According to r2SCAN+rVV10, monoclinic vanadium pentoxide (001) covered by trigonal hafnium disulfide (0001) has a work of separation of 0.200 J/m², a shortest distance across of 3.12 Å and an interface dipole of -0.739 eV. According to a dielectric-dependent hybrid + SOC, the junction between K₀.₅Na₀.₅TaO₃ and SrZr₀.₇₅Hf₀.₂₅O₃, coherently strained to (001)-oriented Ca₀.₅Pb₀.₅HfO₃ has a hole barrier from the first layer into the second of 0.454 eV, a computed first layer's gap of 3.73 eV and a computed second layer's gap of 6.01 eV. At the r2SCAN+rVV10 level, tetragonal Ga₂AsP (100) [zincblende (110)] covered by fcc actinium (110), coincidence cell 4 (remark: this method failed a lab check: work of separation) shows a work of separation of 2.00 J/m². At the r2SCAN+rVV10 with HSE06 band edges level, a film of cubic yttrium hexaboride (111) on zinc-blende beryllium telluride (110) (remark: this method failed a lab check: a barrier's change between two metals on one substrate) shows an electron barrier of 1.43 eV and a hole barrier of 0.950 eV. Experimentally, Ta4AlC3 (P63/mmc) has a bulk modulus of 261 GPa (high-pressure X-ray diffraction). According to r²SCAN, Ta₄AlC₃ MAX phase has a bulk modulus of 249 GPa. At the r2SCAN+rVV10 with HSE06 band edges level, rock salt-type magnesium oxide (001) with an antimony (0001) overlayer shows an electron barrier of 4.48 eV. According to r2SCAN+rVV10, hexagonal carbon (0001) covered by fcc platinum (111), coincidence cell 2 has a work of separation of 0.589 J/m², a shortest distance across of 3.28 Å and a contact potential of 1.48 eV. At the r2SCAN+rVV10 with HSE06 band edges level, monolayer molybdenum ditelluride stacked on monolayer Mo₀.₅W₀.₅S₂ (remark: this method failed a lab check: barrier for holes) shows a hole barrier from the lower sheet into the upper of -0.924 eV. According to r2SCAN+rVV10, fcc copper (100) covered by hexagonal tungsten mononitride (10-10), coincidence cell 4 has a work of separation of 1.78 J/m², a shortest distance across of 2.02 Å and a contact potential of 0.428 eV. At the r²SCAN level, a (201)-oriented tetragonal Pm₂YSi₂ surface [P4/mbm] shows a surface energy of 1.21 J/m². At the r2SCAN+rVV10 level, silicon carbide (110) [F-43m] covered by fcc gold (111) (remark: this method failed a lab check: work of separation) shows a work of separation of 2.25 J/m². According to r2SCAN+rVV10, cubic cesium chloride (100) covered by cubic titanium nitride (100), coincidence cell 2 (remark: this method failed a lab check: work of separation) has a work of separation of 0.390 J/m².